Computed values

ScCu2Al (space group Fm-3m), (110) surface, 8.7 Å film
functional: GGA-PBEsol
surface energy γ: 1.66 J m-2

AlB2-type CrB2 (space group P6/mmm), Zr substituting for Cr, 1 in 8
functional: HISS
DOS near E_F (about ±0.4 eV): 0.166 states/eV per atom
spin polarization ratio near the Fermi energy: 13.50 %
net spin magnetisation per cell: 16.95 Bohr magnetons
highest spin magnetic moment among all atomic sites: 2.731 Bohr magnetons

Sr2CuFeO3S(100) (space group P4/nmm), film thickness 3.8 Å
functional: HSE
DOS near E_F (about ±0.2 eV): 0.173 states/eV per atom
spin polarization ratio near the Fermi energy: -97.40 %
highest spin magnetic moment among all atomic sites: 3.856 Bohr magnetons

MgHgZnCdS4 (space group Cm)
functional: PBEsol+D3(BJ)
harmonic average of the effective mass of holes over crystal directions: 0.289 mₑ

AlGaGe2O7 (space group Cc)
functional: WC
remark: doubtful: it includes the strain energy of another functional's geometry
formation energy per atom: -1.99 eV per atom

RbReO4 (space group I41/a)
functional: HSE
formation energy per atom: -1.87 eV per atom
experiment: formation enthalpy = -256.9 kcal/mol (298 K)

V2CGe (space group R3m)
functional: SevenNet-l3i5 (machine-learned potential)
bulk modulus B: 156 GPa
experiment: V2CGe (MAX phase, P63/mmc): bulk modulus = 165 GPa

Mg5HfAg4 (space group P4/mmm), neutral vacant magnesium site (site 2 of 3), 40-atom simulation cell, with respect to the elemental phases
functional: BEEF-vdW
remark: doubtful: it includes the strain energy of another functional's geometry
defect formation energy: 1.16 eV

austenite (Fe)
functional: r2SCAN+rVV10
DOS near E_F (about ±0.4 eV): 0.862 states/eV per atom
spin polarization ratio near the Fermi energy: -65.78 %
highest spin magnetic moment among all atomic sites: 2.912 Bohr magnetons
experiment: ordered moment = 0.7 μB (fcc, for Fe, metastable fcc phase)

MgYNi2Si2(10-10) (space group P-3m1), film thickness 7.0 Å
functional: r2SCAN+rVV10
WF: 4.74 eV

Zr2ZnIn, (100) film, about 11 Å thick ({110} on the underlying tetragonal axes)
functional: HSE03
computed energy band gap: 0.00 eV

AlBAs2 (space group P-4m2)
functional: GGA-PBEsol
average volume per atom: 17.9 Å^3/atom

BaNiGa3(100) (space group I4mm), film thickness 11.0 Å
functional: r²SCAN
mean NN distance: 2.623 Å
separation of the film's two opposite outermost atomic planes: 9.395 Å
minimum atomic pair distance r_min: 2.387 Å

Ni7Al3 (space group C2/m)
functional: r²SCAN
DOS near E_F (about ±0.2 eV): 0.739 states/eV per atom

HfTa2Ge2(100) (space group P4/mbm), film thickness 13.9 Å
functional: r2SCAN+SOC
DOS near E_F (about ±0.2 eV): 0.502 states/eV per atom

InGa2AlP4 (space group I-4)
functional: r2SCAN+D4
computed widest band gap in the vicinity of the Fermi level: 1.936 eV
computed occupied-unoccupied gap: 1.936 eV

Ba2IrCuO6 (space group I4/m)
functional: HSE
remark: not the ground state
highest spin magnetic moment among all atomic sites: 1.416 Bohr magnetons

NbRuAu(100) (space group Cmcm), film thickness 6.1 Å
functional: GGA-PBEsol
computed energy band gap: 0.00 eV

Al21Si2P10As9 (space group P1), short dopant–dopant distance
functional: HSE
computed widest band gap in the vicinity of the Fermi level: 1.371 eV
computed occupied-unoccupied gap: 1.371 eV

NbFeNi2 (space group I4/mmm), (100) surface, 9.0 Å film
functional: r²SCAN
remark: doubtful
WF: 4.30 eV

TaRuRhGe (space group I-4m2), (100) surface, 8.0 Å film
functional: HSE
DOS near E_F (about ±0.2 eV): 0.508 states/eV per atom

Cu2ZnGeTe4 (space group I-42m), calcium replacing copper, 1 out of 10
functional: r²SCAN
remark: doubtful
ΔE_sub: -1.82 eV

NbVSi (space group Pnma), (001) surface, 15.7 Å film
functional: N12
WF: 3.91 eV

La2CoAg(010) (space group P21/m), film thickness 8.9 Å
functional: MS-B86bl
DOS near E_F (about ±0.2 eV): 0.828 states/eV per atom